Crystal & Symmetry & Case & Functional & Remark & Result \\
\hline
α-gallium mononitride & - & Cu dopant on a Ga site (Cu$_{Ga}$), charge +1, spin 3/2, about C3v symmetry, nucleus: Ga with 4 N at 1.93 to 1.97 Å, 3.2 Å from the atom with the most spin, mean of 9 alike & DD-PBE0 on HSE06 geometries & - & quadrupole coupling eQVzz/h of ⁶⁹Ga 9.92 MHz; net spin on the atom (in its Voronoi cell) 0.001 electrons \\
HCl/diamond(100)-2×1 (bare, symmetric dimers) & - & associative (non-dissociative) adsorption at 0.99 nm⁻² & RPBE-D3//r2SCAN+rVV10 & the same calculation in r2SCAN+rVV10 missed its lab check; at best metastable, as a reacted form is lower in r2SCAN+rVV10 & adsorption energy (negative if bound) -0.19 eV \\
RhZn$_{13}$ & C2/m & - & rev-vdW-DF2 & not checked against measurements & formation energy -0.12 eV/atom \\
In-Zn-O in the amorphous phase (In:Zn at. ratio 2:1) & - & O atom (bonded to 3 In and 1 Zn at 1.94 to 2.24 Å), quenched, defect-free, sample ID 2 & LAK on r2SCAN geometries & such values missed their lab check; a learned potential made the glass & quadrupole coupling C_Q of ¹⁷O -1.62 MHz \\
Si(100)-(2×1):H with one H per dimer atom & - & reaction MoO2Br2 → MoO2Br* + Br* (opening one of the surface's Si-Si bonds), 1.18 nm² periodic slab model & r2SCAN+rVV10 & - & length of the new Mo-Si bond in the product 2.57 Å; length of the new Br-Si bond in the product 2.23 Å \\
clean (0001) surface of the α polymorph of Al$_2$O$_3$ & - & reaction SiMe3Cl → SiMe3* + Cl* (dissociative adsorption), 1.37 nm² simulation cell & r2SCAN+rVV10 & - & zero-point correction to the activation barrier (from the adsorbed state) -0.02 eV; zero-point correction to the transition-state energy (relative to the separated reactants) -0.02 eV; zero-point correction to the adsorption energy before reaction 0.00 eV; zero-point correction to the reaction energy (from the separated reactants to the product) -0.01 eV \\
Cu interstitial in a-Zn$_2$SiO$_4$ & - & charge state +1, E$_F$ at midgap, averaged over the lowest-energy site of each cell & PBEsol on r2SCAN geometries & not checked against measurements; a learned potential made the glass & solution energy (against bulk Cu) 0.30 eV; solution energy (against a free Cu atom) -3.78 eV \\
gas-phase dissociative ionization e⁻ + MoO2Cl(NEt2) → MoO2Cl⁺ + NEt2 + 2 e⁻ & - & - & r2SCAN-D4//ωB97X-D3(BJ) & not checked against measurements & thermochemical threshold energy at 0 K 12.85 eV \\